First-principles data

At the DFT (r2SCAN) level, CrRhPt4 (Fddd, orthorhombic) shows an electric field gradient Vzz at Rh of 1.40 ×10²¹ V/m² and an EFG asymmetry parameter η at the Rh site of 0.56.
According to DFT (r2SCAN), CsTlSnCl6 (P312, trigonal) has a r2SCAN Eg w/o SOC of 3.05 eV.
At the DFT (r2SCAN) level, Mg2MnNpO8 (Cmmm, orthorhombic) shows an a-axis hole effective mass of 3.2 m_e, a m*h,∥c of 4.4 m_e and a hole mass along the b-axis of 5.7 m_e.
According to hybrid DFT (HSE06), SmYS2Cl2 (Pmm2, orthorhombic) (remark: 4f levels left out) has a theoretical Eg (direct) of 3.76 eV.
According to r2SCAN+rVV10, Na3Pm2BiTe6 (C2/m, monoclinic) has an electron effective mass along a direction 9° from the reciprocal axis c* of 0.62 m_e, an effective electron mass at 9° to the a direction of 0.82 m_e and an electron effective mass along the b axis of 0.91 m_e.
According to DFT (r2SCAN), LaBi2O4Se (P4/mmm, tetragonal) has an average Bader charge of La of 2.18 e, an average Bader charge of Bi of 1.82 e, an average Bader charge of O of -1.28 e and an average Bader charge of Se of -0.69 e.
According to r2SCAN + SOC, AsPS3 (Ima2, orthorhombic) has a magnitude of the valence-band spin splitting of 0.00 meV, a valence-band spin-splitting constant of 0.08 eV Å, a conduction-band spin splitting of 0.00 meV and a linear spin-splitting coefficient of the conduction band of 0.10 eV Å.
At the DFT (r2SCAN) level, NiRu4Al5 (P4/mmm, tetragonal) shows a plasma frequency ωp of 5.91 eV, a root-mean-square Fermi velocity of 5.14 ×10⁵ m/s, an electrical resistivity times electron MFP of 8.50 ×10⁻¹⁶ Ω m², a smallest intraband plasma frequency of 4.68 eV, a largest principal plasma frequency of 6.43 eV and a resistivity–mean free path product along the best axis of 6.91 ×10⁻¹⁶ Ω m².